With r²SCAN, we obtain for MgZnO2 in space group Pmc2₁ doped to 2.6×10²¹ cm⁻³ with Mo on the Zn sublattice (12.5% of sites) (ordered alloy, periodic neutral dopants, undoped r2SCAN lattice parameters, site sym. m, w/o SOC) (remark: not checked against measurements; the host is distorted throughout the cell; another form is close in energy, and other methods may prefer it) a magnetic moment per dopant of 2 μB, a magnetic moment on Mo of 1.63 μB and a magnetic moment on Mo's neighbors of 0.11 μB.
With LAK on r2SCAN geometries, we obtain for diamond (Fd-3m structure) in which thallium substitutes for 1.56% of the carbon atoms (2.8×10²¹ impurities per cubic centimeter) (neutral dopants in a periodic supercell, undoped r2SCAN lattice parameters, without SOC) (remark: not checked against measurements) a magnetic moment per dopant of 1 μB, a magnetic moment on Tl of 0.18 μB and a magnetic moment on Tl's neighbors of 0.38 μB.
With LAK on r2SCAN geometries, we obtain for Mn-doped β-Ga2O3 (C2/m, 4.17% of Ga sites substituted, 1.6×10²¹ cm⁻³) (periodically repeated neutral dopants, site with 6 O neighbors and point symmetry m, r2SCAN lattice constants of the pristine host, no SOC) (remark: not checked against measurements; another form is close in energy, and other methods may prefer it) a magnetic moment per dopant of 4 μB, a magnetic moment on Mn of 3.70 μB and a magnetic moment on Mn's neighbors of 0.12 μB.
With r²SCAN, we obtain for tantalum-doped Ga2O3 in the α (R-3c) phase (Ta on 3.12% of Ga sites, 1.3×10²¹ Ta atoms per cm³) (dopants neutral and periodically arranged, cell fixed at undoped r2SCAN, Wyckoff site symmetry 1, no SOC) (remark: not checked against measurements; another form is close in energy, and other methods may prefer it) a magnetic moment per dopant of 1.01 μB, a magnetic moment on Ta of 0.73 μB and a magnetic moment on Ta's neighbors of 0.03 μB.
With LAK on r2SCAN geometries, we obtain for cubic ZnS (F-43m) with In on 1.56% of the Zn sites (4.0×10²⁰ cm⁻³) (periodic array of neutral dopants, at the undoped r2SCAN lattice, no spin-orbit coupling) (remark: not checked against measurements) a magnetic moment per dopant of 1 μB, a magnetic moment on In of 0.30 μB and a magnetic moment on In's neighbors of 0.40 μB.
Calculations on ZnO (P63mc) with Mn on 2.78% of the Zn sites (1.2×10²¹ cm⁻³) (periodic array of neutral dopants, at the undoped r2SCAN lattice, no spin-orbit coupling) with LAK on r2SCAN geometries (remark: not checked against measurements) yield a magnetic moment per dopant of 5 μB, a magnetic moment on Mn of 4.43 μB and a magnetic moment on Mn's neighbors of 0.24 μB.
Calculations on SiGe (space group F-43m) doped with 3.7×10²⁰ cm⁻³ Mg occupying 1.56% of the Si sublattice (ordered alloy supercell, periodic charge-neutral doping, pristine r2SCAN lattice constants, SOC not included) with LAK on r2SCAN geometries (remark: not checked against measurements; its carriers are neither clearly free nor bound) yield a magnetic moment per dopant of 1.67 μB, a magnetic moment on Mg of 0.05 μB and a magnetic moment on Mg's neighbors of 0.43 μB.